Q: What does DFT (PBEsol) give for VMgO3 (Pm-3m)?
A: The E_form is -2.28 eV per atom.

Task: estimate the DFT (PBE) result for CoCuSn (P63/mmc).
Answer: E_form 0.17 eV per atom

Q: What does DFT (PBE) give for β-tin nitride (P6_3/m)?
A: The E_form is 0.33 eV per atom.

Task: estimate the DFT (PBE) result for GeY2S4 (I-4m2).
Answer: E_form -1.48 eV per atom

Q: What does DFT (PBEsol) give for ZnSnN2 (P3m1)?
A: The E_form is 0.04 eV per atom.

Task: estimate the DFT (PBE) result for NiPdPtFe3 (Pmm2).
Answer: E_form -0.11 eV per atom

Q: What does DFT (PBE) give for antiperovskite Ca3GeN?
A: The E_form is -0.74 eV per atom.

Q: What does DFT-LDA give for indium niobate (InNbO4) (Cmmm) (remark: doubtful: it includes the strain energy of another functional's geometry)?
A: The E_form is -2.56 eV per atom.

Task: estimate the DFT (PBEsol) result for V2Mg4O9 (P-3c1) (remark: doubtful: it includes the strain energy of another functional's geometry).
Answer: E_form -2.63 eV per atom

Q: What does DFT (PBEsol) give for NaAgO (P4/nmm)?
A: The E_form is -0.50 eV per atom.

Q: What does MACE-MPA-0 (machine-learned potential) give for RhAl2 (P4/mmm)?
A: The E_form is -0.71 eV per atom.

Q: What does r2SCAN meta-GGA give for MnFeCo (I4mm) (remark: doubtful: it includes the strain energy of another functional's geometry)?
A: The E_form is 0.21 eV per atom.